Q: What does r2SCAN ΔSCF on r2SCAN+rVV10 geometries give for a C atom (bonded to 2 H and 2 C) of intact adsorbed EtCOOH on adsorbate-free Ge(100) with buckled Ge-Ge dimers in a p(2×2) arrangement (at a coverage of 0.78/nm²) (remark: not checked against measurements; less sure, as electrons probably drifted into a level that the hole pulls down)?
A: The core-level C 1s binding-energy shift (relative to C bonded to 2 H and 2 C in gaseous EtCOOH) is -0.51 eV and the final-state (screening) part of the C 1s shift (relative to C bonded to 2 H and 2 C in gaseous EtCOOH) is -1.58 eV.

Task: estimate the HISS result for an N vacancy with added S near the interface of SiO2 on the polar faces of GaN (1.3 Å into the GaN from interface 1, the Ga face, (0001), of GaN against SiO2) (remark: one site in one model; the defect moves or rebonds away from this site; includes a wider rearrangement of the stack; a lower state of another sort isn't counted; its rebonding leaves an atom further out short of a bond; not checked against measurements).
Answer: passivation reaction energy (negative if exothermic) exchanging atoms with orthorhombic S8 (Fermi level at mid-gap of GaN) -2.24 eV and passivation reaction energy (negative if exothermic) from H2S, releasing H2 (Fermi level at mid-gap of GaN) -1.75 eV

Task: estimate the BEEF-vdW on rescaled rev-vdW-DF2 geometries result for the Ir_Rh defect 1.8 Å below the Rh(100) surface (remark: the same calculation in rev-vdW-DF2 missed its lab check on pure metals).
Answer: substitution energy (Ir taken from solid Ir, Rh returned to solid Rh) -0.08 eV and segregation energy (from the like site 3.7 Å deep, negative if this site is favored) -0.03 eV

Q: What does DFT-r2SCAN give for an O atom (bonded to 2 Ga and 1 Zn at 1.87 to 2.02 Å) (the higher in coupling of 2 such) in amorphous Ga-Zn oxide (Ga:Zn = 2:1) (defect-free, quenched sample 8) (remark: such values missed their lab check; a learned potential made the glass)?
A: The quadrupole coupling C_Q of ¹⁷O is 6.23 MHz and the field-gradient asymmetry η is 0.83.

Q: What does ωB97M-V/C-PCM//B3LYP-D4 give for the reaction Si(CH2CH2CF3)(CH3)2-OSiH3 + OH⁻ (aqueous Si–O cleavage, cluster model for silylated oxides or low-k films) (3 extra explicit H2O, [etchant] = 1 M, associative pathway) (remark: this method missed its lab check)?
A: The Gibbs energy of the reactant complex relative to the separated reactants (25 °C) is 42.2 kJ/mol, the Gibbs energy of the first transition state relative to the separated reactants (Si-O forms, 25 °C) is 68.3 kJ/mol, the Gibbs energy of the intermediate relative to the separated reactants (adduct, 25 °C) is 57.3 kJ/mol, the Gibbs energy of the second transition state relative to the separated reactants (Si-O breaks, 25 °C) is 65.3 kJ/mol and the Gibbs energy of the product complex relative to the separated reactants (25 °C) is 3.8 kJ/mol.

Q: What does RPBE//rev-vdW-DF2 give for the reaction Co(tmeda)Cl2(g) + 5/3 Al(N(CH3)2)3(g) → CoAl(s) + 2/3 AlCl3(g) + 5 CH3NCH2(g) + 3/2 C2H4(g) + 2 HCN(g) + 9/2 H2(g) + CH4(g) (tmeda: tetramethylethylenediamine) (remark: this method missed its lab check, putting depositions too far uphill)?
A: The electronic reaction energy is 6.17 eV, the reaction free energy with each gas at 1 bar (200 °C) is -4.19 eV, the reaction free energy with each gas at 1 bar (300 °C) is -5.98 eV and the reaction free energy with each gas at 1 bar (400 °C) is -7.77 eV.

Task: estimate the RPBE at r2SCAN's lattice result for the N_O–V_Zn complex in B4 zinc(II) oxide (charge +1, C1 symmetry, local vibrational mode: the highest of 3, mainly a stretch of O-N) (remark: its lab check passed, but had no case like this; the defect's name may not fit its relaxed structure).
Answer: harmonic wavenumber 1402 cm-1

Q: What does r2SCAN+rVV10 give for vanadium (V, which isn't a vacancy) on Bi's site in rhombohedral Bi2Te3 in R-3m?
A: The distance from the V atom to its nearest neighbour, Te (charge 0) is 2.80 Å, the displacement of the V atom from the lattice site (charge 0) is 0.25 Å, the distance from the V atom to its nearest neighbour, Te (charge -1) is 2.85 Å and the displacement of the V atom from the lattice site (charge -1) is 0.22 Å.